DFT results

| formula | case | functional | remark | harmonic wavenumber of the lowest mode in the band [cm⁻¹] | highest harmonic normal-mode frequency within the band [cm⁻¹] |
|---|---|---|---|---|---|
| hydroxylated α-cristobalite SiO2(101) (single silanols, 4.9 OH/nm²) | band of the antisymmetric N-C stretch of CH3 bonded to N (mixed with the rock of CH3 bonded to N; the higher in wavenumber of 2 such; 2 modes per cell) at the reacting site after the step O-Mo(NMe2)3* → O-MoH(NMe2)2* + MeN=CH2 (earlier: Mo(NMe2)4 binds at O-H and loses NMe2 as HNMe2), 1.6 nm² cell | r2SCAN+rVV10 | such values missed their lab check in r2SCAN+rVV10; the product may have lower forms | 1168 | 1181 |
| (110)-oriented silicon with hydrogen surface termination outside the reaction site | band of the bend of SiH bonded to Ge and two Si (mixed with the bend of SiH bonded to three Si; 2 modes per cell) beside the reacting site before the step SiH2Cl2(g) → SiH2Cl* + Cl* (at two bonded surface atoms (bare Si and bare Ge)), 1.3 nm² cell | r2SCAN+rVV10 | - | 613 | 638 |
| β-Si3N4(0001) with 6.0 NH2/nm² and 6.0 NH/nm² | band of the antisymmetric deformation of CH3 bonded to C (mixed with the antisymmetric deformation of CH3 bonded to N; 3 modes per cell) at the reacting site before the step N-Hf(NH2)(NEtMe)2* + NH3 → N-Hf(NH2)2(NEtMe)* + HNEtMe (earlier: Hf(NEtMe)4 binds at N-H and loses NEtMe as HNEtMe, then NH3 replaces the grafted group's NEtMe with NH2, releasing HNEtMe), 1.5 nm² cell | r2SCAN+rVV10 | such values missed their lab check in r2SCAN+rVV10 | 1468 | 1486 |